{"compound": "C49 ZrSi2 (010) on a rhombohedral ZnGeO3 (0001) substrate", "method": "r2SCAN+rVV10", "smallest cross-interface atomic separation [angstrom]": 2.43, "interface dipole potential step ΔV [eV]": 0.134}
{"compound": "cubic BaMoO3 (100) on a sulvanite-type Cu3VSe4 (100) substrate", "method": "r2SCAN+rVV10", "smallest cross-interface atomic separation [angstrom]": 1.85}
{"compound": "delafossite PtCoO2 (01-12) on a cubic HfO2 (110) substrate", "method": "r2SCAN+rVV10", "smallest cross-interface atomic separation [angstrom]": 1.83, "interface dipole potential step ΔV [eV]": 1.00}
{"compound": "rhombohedral Ti5Al2C3 (0001) on a SnSe (100) [Pnma] substrate", "method": "r2SCAN+rVV10", "smallest cross-interface atomic separation [angstrom]": 2.51, "interface dipole potential step ΔV [eV]": 0.609}
{"compound": "Pm-3m YB6(110) on P63mc CdS(11-20)", "method": "r2SCAN+rVV10", "smallest cross-interface atomic separation [angstrom]": 1.88, "interface dipole potential step ΔV [eV]": 0.744}
{"compound": "face-centered cubic Au (111) on a monoclinic Lu2WO6 (001) substrate, coincidence cell 4", "method": "r2SCAN+rVV10", "smallest cross-interface atomic separation [angstrom]": 2.19, "interface dipole potential step ΔV [eV]": 0.484}
{"compound": "hexagonal Ti (10-10) on a tetragonal Sr4P2O (101) substrate", "method": "r2SCAN+rVV10", "smallest cross-interface atomic separation [angstrom]": 2.46, "interface dipole potential step ΔV [eV]": 2.71}
{"compound": "monoclinic Ni3Sn4 (001) on a cubic SnF3 (100) substrate", "method": "r2SCAN+rVV10", "smallest cross-interface atomic separation [angstrom]": 2.10, "interface dipole potential step ΔV [eV]": -0.263}